{"compound": "the gas-phase ion-pair formation e⁻ + SeMe(vinyl) → Se(vinyl)⁻ + CH3⁺ + e⁻", "method": "CCSD(T)//ωB97X-D3(BJ)", "remark": "not checked against measurements", "thermodynamic threshold (T = 0 K) [eV]": 10.33}
{"compound": "clean copper (111) surface", "system": "inhibitor layer of hexamethyldisilazane (bound by SiMe3(NHSiMe3) → Si2C6H18N* + ½ H2), surface cell area 1.48 nm²", "method": "r2SCAN+rVV10", "remark": "this method missed its lab check on layers' densities and losses; the full layer is unfavourable at 200 °C and 100 Pa; this layer may not form", "maximum coverage before sites run out or added molecules gain over 0.5 eV less than the first [molecules per nm²]": 2.7}
{"compound": "cyclo[C(CHCH)CHCHCHCH]_ad + O_ad → cyclo[C(CCH)CHCHCHCH]_ad + OH_ad on the (110) surface of Mo", "method": "r2SCAN+rVV10//rev-vdW-DF2", "remark": "the same calculation in rev-vdW-DF2 missed its lab check", "activation energy Ea (reference: reactants adsorbed separately) [eV]": 1.78}
{"compound": "fourth transition state in the aqueous cleavage of the Si-N bond of Si(OH)3-NHSi(CH3)3 (a cluster model of SiCN) by F⁻", "system": "3 further explicit waters, etchant at 1 mol/L, associative path; at this point: Si-N breaks", "method": "ωB97M-V/SMD//B3LYP-D4", "Wiberg bond order (WBO) of the silicon–nitrogen bond to the leaving group": 0.24, "q_IAO(central Si) [e]": 1.88, "intrinsic atomic orbital (IAO) charge of the departing nitrogen [e]": -0.95}
{"compound": "gas-phase ligand exchange Rh(MeCp)(chd) + AlH3 → RhH(chd) + AlH2(MeCp)", "system": "chd: 1,3-cyclohexadiene", "method": "ωB97M-V//ωB97X-D3(BJ)", "remark": "not checked against measurements", "enthalpy change of the reaction at 298 K [kJ mol⁻¹]": 148.1, "ΔGr at 1 bar and 100 °C [kJ mol⁻¹]": 127.0, "ΔGr at 1 bar and 200 °C [kJ mol⁻¹]": 121.1, "ΔGr at 1 bar and 300 °C [kJ mol⁻¹]": 115.1, "ΔGr at 1 bar and 400 °C [kJ mol⁻¹]": 109.2}
{"compound": "elementary step CHOH* + * → CH* + OH* on Al-terminated RuAl(100)", "method": "RPBE//rev-vdW-DF2", "energy barrier for the surface reaction from the adsorbed initial state [eV]": 0.03}
{"compound": "gas-phase addition TS for WO2Cl2 + CH4 → W(CH3O)(OH)Cl2", "system": "along the singlet reaction coordinate", "method": "ωB97X-D3(BJ)", "imaginary frequency magnitude [cm-1]": 704, "r_W–C (extra reactant–reactant bond) [Å]": 3.24, "Mayer bond order of the additional W–C bond between the two reactants": 0.29, "Hirshfeld partial charge summed over the first reactant's atoms [e]": -0.15}
{"compound": "3C-silicon carbide", "space_group": "F-43m, No. 216", "system": "nickel dopant on a silicon site (Ni(Si)), total magnetic moment 2 μB for q = 0 and 3 μB for q = -1", "method": "DD-r2SCAN", "remark": "such values missed their lab check", "relaxation energy in charge state 0, from the equilibrium geometry of charge state -1 [eV]": 0.26, "Huang–Rhys factor S for relaxation in charge state 0 from the geometry of charge state -1": 3.7, "1D effective phonon energy ħΩ, charge 0, 0/-1 CCD [meV]": 60, "relaxation energy in charge state -1, from the equilibrium geometry of charge state 0 [eV]": 0.28, "Huang–Rhys factor S for relaxation in charge state -1 from the geometry of charge state 0": 3.7, "1D effective phonon energy ħΩ, charge -1, 0/-1 CCD [meV]": 64}
{"compound": "reaction Ru(chd)(CO)3* → Ru(cyclo[CH2CHCHCHCHCH])(CO)3* + H* on Ru(0001) precovered with 7.5 CO per nm²", "system": "1.59 nm² cell, chd: 1,3-cyclohexadiene", "method": "r2SCAN+rVV10//rev-vdW-DF2", "remark": "the same calculation in rev-vdW-DF2 missed its lab check on clean surfaces' barriers; the barrier may be too high, as the path starts above the reactants' lowest state; it binds differently on the clean surface; the clean surface's cell may differ in width", "change in transition-state energy from the clean surface, with both energies relative to the gas [eV]": 1.48}
{"compound": "C2 adsorbed on Si-terminated t-WSi2(112)", "method": "rev-vdW-DF2", "q_ads (Bader) [e]": -2.41, "adsorption-induced work function shift Δφ for a surface area of 1.24 nm² per adsorbate [eV]": 0.00, "highest harmonic vibrational frequency of the adsorbate [cm-1]": 1248}
{"compound": "stack of α-In2Se3 (fourfold side down), α-In2Se3 (fourfold side up) and α-In2Se3 (fourfold side down) (bottom to top) in AbBcA CbAaC BcCaB stacking", "system": "anion positions in capital letters, lowest atomic plane first", "method": "HSE06-D3(BJ) on r2SCAN+rVV10 geometries", "remark": "not checked against measurements", "change in electrostatic potential from the bottom vacuum to the top vacuum [mV]": -1413.8, "vertical 2D polarization (up is positive) [pC/m]": -12.518}
{"compound": "gas-phase dissociation InH3(NMe3)⁻ (in loosely held pieces) → InH2(NMe3) + H⁻", "method": "ωB97M-V//ωB97X-D3(BJ)", "remark": "not checked against measurements; the ion is at best metastable; a dipole-bound anion wouldn't show in this basis", "energy change on dissociation at 0 K [eV]": 2.21}